Formula  Symmetry  System  Functional  Remark  Result
CuBiO3  P21/c  (001) surface, 4.2 Å film  PBEsol+U  -  electron affinity 5.1 eV
Cd3Zn2SeTe4  R3m, rhombohedral  -  Stillinger-Weber (force field)  -  volume 30 Å³/atom
MgYPd  Pnma  -  DFT-r2SCAN  -  formation energy -0.7 eV/atom
CaPdZn11  P-1, triclinic  neutral v_Zn (site 4 of 7), supercell size: 26 atoms, reference: pure elements  OFR2  doubtful: it includes the strain energy of another functional's geometry  formation energy 0.8 eV
epsilon-FeSi-type NiSi  -  Pb_Ni, doped with 6.25% lead  DFT-PBEsol  -  density of states within about 0.4 eV of the Fermi level 0.342 states/eV per atom
α-TiPd  -  Co_Pd, doped with 25% cobalt  DFT-r2SCAN  -  density of states within about 0.4 eV of the Fermi level 1.051 states/eV per atom
SrCaMgPAs  Cmc21, orthorhombic  -  DFT-HSE06  -  calculated widest gap near the Fermi level 1.870 eV; calculated gap between filled and empty levels 1.870 eV
Hf2Zr2S5Se3  P3m1  As substituting for S (site 5 of 5), 1 in 15  HSE06+D3(BJ)  doubtful: it includes the strain energy of another functional's geometry  substitution energy 3.3 eV